Simulation summary

When Cr2Ga2SeS5 (Cm) (ferromagnetic configuration) is calculated with HSEsol, the net magnetization is 0.60 μB per atom.